DFT results

| formula | space group | case | method | remark | result |
|---|---|---|---|---|---|
| Sb3Al5PAs7 | R3m | - | MACE-MPA-0 (machine-learned potential) | without LO-TO splitting | highest optical phonon frequency at Γ 427 cm-1 |
| HfTi2Cu4Si4 | Imm2 | -1% biaxial strain in the (010) plane | r2SCAN | - | a-axis lattice constant 3.794 Å; b lattice parameter 6.340 Å; c lattice constant 12.57 Å; crystal density 7.038 g/cc; mean nearest-neighbour distance 2.402 Å; minimum distance from Cu to its nearest neighbors 2.254 Å |